RPBE gives F at the Σ13 symmetric tilt grain boundary of fcc Cu with boundary plane (431) and tilt axis [-111] (one solute atom per 0.98 nm²) (remark: the same calculation in r2SCAN missed its lab check) a ΔE_seg for the most stable segregation site, bulk Cu substitutional reference (negative = attractive) of -1.13 eV.